{"formula": "trigonal LiAgB₂Si₂", "sg": "P-3m1", "xc": "PET-OMat-S (machine-learned potential)", "remark": "without LO-TO splitting", "maximum zone-center phonon frequency (no LO-TO splitting) [1/cm]": 775}
{"formula": "monoclinic Ga₄HfO₈", "sg": "C2/m", "xc": "DFT-PBEsol", "E_form [eV per atom]": -2.34}
{"formula": "orthorhombic ZnNi₂O₄", "sg": "Imma", "xc": "DFT-PBE", "E_form [eV per atom]": -1.03}
{"formula": "orthorhombic ordered Hf₀.₅Zr₀.₅O₂", "sg": "Pmmn", "xc": "DFT-PBE", "maximum first-shell Hf–neighbour separation r_max [Å]": 2.067}
{"formula": "trigonal Lu₂ScTl₉", "sg": "P-3m1", "xc": "DFT-PBE", "volumetric mass density [g/cm³]": 11.65, "mean distance to the closest neighbouring atom [Å]": 3.328, "lattice parameter a [Å]": 6.685, "length of lattice vector c [Å]": 8.226, "average distance from the Tl site to its 12 nearest neighbors [Å]": 3.348}
{"formula": "cubic LiMgAuSn", "sg": "F-43m", "xc": "DFT-PBEsol", "density of states within about 0.2 eV of the Fermi energy [states/eV per atom]": 0.172, "Fermi-surface average of v_F [10⁵ m/s]": 8.106}
{"formula": "MnS", "sg": "Fm-3m", "xc": "DFT-PBEsol", "remark": "not the ground state", "elastic stiffness constant C12 [GPa]": 15.39, "elastic stiffness constant C44 [GPa]": 34.99, "highest spin magnetic moment among all atomic sites [μ_B]": 3.876, "ν_VRH": 0.201, "v_L (polycrystal) [km s⁻¹]": 5.113, "polycrystalline shear wave velocity [km s⁻¹]": 3.129, "observed": "C12 74 GPa (NaCl structure), C44 52 GPa (NaCl structure), ordered moment 5 μB (α, for Mn, low temperature, neutron diffraction)"}
{"formula": "tetragonal W₄Ag", "sg": "I4/mmm", "xc": "DFT-PBE", "min. optical phonon freq. at Γ (imag. as negative) [1/cm]": 89.88}